First-principles data

At the LAK on r2SCAN geometries level, an O atom (bonded to 3 In and 1 Ga; to 2 In and 1 Ga without the defect; 2.48 Å from the defect) at interstitial H (charge -1; as a hydroxyl; nearest metals Ga at 2.4 Å, In at 2.7 Å, Ga at 2.7 Å, In at 2.9 Å and Ga at 3.2 Å) in amorphous InGaZnO4 (cooled at 3 K/ps) (remark: such values missed their lab check; a learned potential made the glass; it may ionize in a larger cell; metals trap two of the electrons, and in HSE06 such forms are almost never as stable as charge +1) shows an electric quadrupole coupling constant C_Q of the O-17 nucleus of -2.90 MHz.